Calculated properties

Sc4ZrAu5 [Pmmm] was studied in r2SCAN meta-GGA, where its Sc 3d PDOS at E$_F$ (states/eV/Sc atom) equals 0.68, its Zr 4d PDOS at E$_F$ (states/eV/Zr atom) equals 0.97 and its Au 5d PDOS at E$_F$ (states/eV/Au atom) equals 0.088. Within r2SCAN meta-GGA, Li3Cr2PaSe6 [C2/m] is found to have a 3d orbital population per Cr atom (occupied states) of 4.7, a centroid of the occupied Cr 3d PDOS (E$_F$ = 0) of -2.48 eV, a 6d orbital population per Pa atom (occupied states) of 2.7, a 5f orbital population per Pa atom (occupied states) of 1.8, a centroid of the occupied Pa 5f PDOS (E$_F$ = 0) of -1.72 eV and a 4p orbital population per Se atom (occupied states) of 4.7. tetragonal CrNi$_{12}$Si$_3$ [P4/mmm] was studied in r2SCAN meta-GGA, where its Cr magnetic moment equals 2.26 μ_B. Within HSE06 hybrid DFT, rhombohedral In$_2$NiO$_6$Pb [R3] is found to have a maximum magnitude of the atomic-sphere moment μ(Ni) of 1.72 μ_B. Within r²SCAN+rVV10 shifted to the HSE06 gap, monoclinic C$_2$N$_2$PbS$_2$ [C2/c] is found to have a long-wavelength refractive index of 2.32, a high-frequency dielectric constant of 5.39, a refractive index at 589 nm of 2.46, a long-wavelength birefringence of 0.640, a Δn at 589 nm of 0.752 and a ν$_d$ of 12. CuAg2In4 [C2/m] was studied in r2SCAN meta-GGA, where its V$_{zz}$ at the Cu nucleus equals -1.95 ×10²¹ V/m², its copper electric field gradient (EFG) asymmetry parameter equals 0.24, its Cu quadrupolar coupling constant C$_Q$ (absolute value) equals 10.4 MHz, its highest NQR transition frequency for Cu equals 5.23 MHz, its V$_{zz}$ at the Ag nucleus equals -2.88 ×10²¹ V/m² and its silver electric field gradient (EFG) asymmetry parameter equals 0.82. Within r2SCAN meta-GGA, tetragonal Ba$_2$Ge$_3$MgPt$_4$ [P$\bar{4}$m2] is found to have a reflection dip wavelength λ$_{dip}$ of 430 nm and a R at the reflectance dip of 36 %. monoclinic As$_2$SSn$_6$Te$_3$ [C2/m] was studied in r²SCAN+rVV10, where its electronic density of states at the Fermi level N(E$_F$) equals 0.42 per eV per atom. Within r²SCAN+rVV10, C22H40N4 [P-1] is found to have an effective mass of electrons along the crystallographic a axis of 3.9 mₑ. orthorhombic CuGaMg [Imma] was studied in r2SCAN meta-GGA, where its mean net atomic charge of Mg from Bader analysis equals 1.58 e, its mean net atomic charge of Cu from Bader analysis equals -0.79 e and its mean net atomic charge of Ga from Bader analysis equals -0.79 e. orthorhombic CaMg$_5$Sr$_6$ [Cmmm] was studied in r2SCAN meta-GGA, where its L* (CIELAB colour) equals 79, its a* equals 0.00, its CIE 1976 b* coordinate equals 0.00 and its CIE 1976 a,b chroma equals 0.00. Within HSE06 hybrid DFT, orthorhombic InP$_3$Sr$_3$ [Cmce] is found to have a calculated band gap E$_g$ of 1.43 eV. triclinic C$_{15}$H$_7$F$_3$N$_2$OS [P$\bar{1}$] was studied in r²SCAN+rVV10, where its average Bader volume of C equals 10.0 Å3, its average Bader volume of H equals 6.2 Å3, its average Bader volume of O equals 14.0 Å3, its average Bader volume of N equals 22.2 Å3, its average Bader volume of S equals 25.6 Å3 and its average Bader volume of F equals 15.5 Å3. Within r²SCAN+rVV10, monoclinic MoNbTe$_4$ [C2/m] is found to have a mean net atomic charge of Nb from Bader analysis of 1.23 e, a mean net atomic charge of Mo from Bader analysis of 0.76 e and a mean net atomic charge of Te from Bader analysis of -0.50 e. Within r2SCAN meta-GGA, TiW2Si6 [C222] is found to have a ρλ figure of merit along the worst transport axis of 33.1 ×10⁻¹⁶ Ω m². hexagonal GeRh$_3$Y$_2$ [P6$_3$/mmc] was studied in r2SCAN meta-GGA, where its L* (CIELAB colour) equals 81, its a* equals -2, its CIE 1976 b* coordinate equals 1 and its CIE 1976 a,b chroma equals 2. Within r2SCAN meta-GGA, tetragonal Al$_2$FeS$_4$ [I$\bar{4}$2m] is found to have an E$_{form}$ of -1.05 eV atom⁻¹. Within r2SCAN meta-GGA, tetragonal Au$_4$CuGa$_3$Y$_2$ [P$\bar{4}$m2] is found to have an Au–Ga nearest-neighbor distance of 2.45 Å, a Cu–Au nearest-neighbor distance of 2.55 Å and an Y–Au nearest-neighbor distance of 3.25 Å. BaIrN [P42/mmc] was studied in r2SCAN meta-GGA, where its hyperbolic window width equals 0.63 eV and its average interband ε₂ between 800 and 2500 nm equals 8.3. orthorhombic BC$_2$Nb$_4$ [Cmcm] was studied in r2SCAN meta-GGA, where its stiffness matrix element C$_{44}$ equals 133 GPa, its stiffness matrix element C$_{55}$ equals 138 GPa and its stiffness matrix element C$_{66}$ equals 179 GPa. Within r2SCAN meta-GGA, Ca4GaSn [C2/c] is found to have an average Bader volume of Ca of 18.8 Å3, an average Bader volume of Ga of 51.6 Å3 and an average Bader volume of Sn of 72.0 Å3. Within r²SCAN+U, orthorhombic Cu$_{17}$Mg$_7$O$_{24}$ [Pmm2] is found to have a Cu–O nearest-neighbor distance of 1.92 Å and a Mg–O nearest-neighbor distance of 2.01 Å. Within r2SCAN meta-GGA, tetragonal CaNPRh [P4/nmm] is found to have an electronic density of states at the Fermi level N(E$_F$) of 0.19 per eV per atom. Within r2SCAN meta-GGA, orthorhombic In$_5$LiY$_6$ [Cmmm] is found to have an average Bader volume of Li of 4.1 Å3, an average Bader volume of Y of 19.6 Å3 and an average Bader volume of In of 38.8 Å3. Within r²SCAN shifted to the HSE06 gap, triclinic As$_2$Cu$_5$O$_{12}$ [P$\bar{1}$] is found to have a RI at 589 nm (vibration direction 36° from a) of 3.00, a refractive index for 589 nm light polarised at an angle of 63° to the b-axis of 3.51 and a refractive index for 589 nm light polarised at an angle of 27° to the b-axis of 4.25. Within r2SCAN meta-GGA, orthorhombic C$_2$TbW [Pnma] is found to have an average Bader volume of Tb of 14.1 Å3, an average Bader volume of W of 12.9 Å3 and an average Bader volume of C of 12.7 Å3. Within r2SCAN meta-GGA, NiRhCu4 [P4/mmm] is found to have a Ni magnetic moment of 0.15 μ_B and a Rh magnetic moment of 0.61 μ_B. Within r²SCAN+U, Rb3MoF6 [P21/c] is found to have an average Bader volume of Rb of 26.4 Å3, an average Bader volume of Mo of 12.9 Å3 and an average Bader volume of F of 17.2 Å3. Within r2SCAN meta-GGA, tetragonal AgIn$_5$Mg$_4$ [P4/mmm] is found to have an abs. cross section per particle volume (small sphere in water, 400–700 nm) of 5.9 μm²/μm³ and an abs. cross section per particle volume (small sphere in water, 700–1350 nm) of 2.7 μm²/μm³. Within r2SCAN meta-GGA, orthorhombic Co$_2$CuRhZr$_8$ [C222] is found to have a 4d orbital population per Zr atom (occupied states) of 3.1, a centroid of the occupied Zr 4d PDOS (E$_F$ = 0) of -1.61 eV, a 3d orbital population per Co atom (occupied states) of 7.9, a centroid of the occupied Co 3d PDOS (E$_F$ = 0) of -2.00 eV, a 4d orbital population per Rh atom (occupied states) of 8.3 and a centroid of the occupied Rh 4d PDOS (E$_F$ = 0) of -3.28 eV. delafossite CuEuO$_2$ was studied in r²SCAN+U, where its Im ε$_{inter}$ at ħω = 3 eV equals 0.04 and its Im ε$_{inter}$ at ħω = 5 eV equals 2.2. Within r2SCAN meta-GGA, rhombohedral AuGa$_4$Pd$_3$ [R3] is found to have a stiffness matrix element C$_{15}$ of 3.6 GPa.